Simulation summary

* V5Mo [Cmmm]: vdW-DF3-opt2 mean atomic volume 13.5 Å³ per atom